Compound & Space group & Theory & Result \\
\hline
PdInIrO6 & P-31c & r2SCAN & magnetic moment 0.00 μB per atom \\
Sr4Pd3Pt & Pmm2 & r2SCAN & plasma energy ħω_p 1.67 eV; Fermi-surface rms average of vF 3.61 ×10⁵ m/s; product of resistivity and mean free path 75.6 ×10⁻¹⁶ Ω m²; smallest principal plasma frequency 1.38 eV; max. plasma freq. 2.00 eV; ρ0λ along the best axis 51.4 ×10⁻¹⁶ Ω m² \\
La₂Ga₃Si & Fmmm & r2SCAN & absorption cross section per unit volume of a small sphere in water from 400 to 700 nm 14 μm²/μm³; absorption cross section per unit volume of a small sphere in water from 700 to 1350 nm 3.3 μm²/μm³ \\
C₁₂H₁₂CdN₁₀O₂ & P2₁/c & r2SCAN+rVV10 & cadmium electric field gradient (Vzz) 5.87 ×10²¹ V/m²; ηQ(Cd) 0.78; oxygen electric field gradient (Vzz) -12.5 ×10²¹ V/m²; ηQ(O) 0.71; magnitude of the O quadrupole coupling constant 7.75 MHz; highest zero-field quadrupole resonance frequency of the O nuclei 2.15 MHz \\